Calculated properties

| Compound | Case | Method | Remark | Net Ir growth per cycle (300 °C) [atoms/nm²] |
|---|---|---|---|---|
| thermal ALD of Ir on Ir(111) using IrCl(CO)3 and CH3OH | doses: 10 Pa for 2 s then 100 Pa for 10 s, with 5 s purges | a mean-field microkinetic model on r2SCAN+rVV10//rev-vdW-DF2 (worse than guessing on published processes) | this model missed its lab check; the model has no sink for the precursor's carbon, so any that stays limits growth; unlimited, CVD-like growth from an endless supply of gas; growth may be false, as it's under a layer whose volatility is assumed | 3.3 |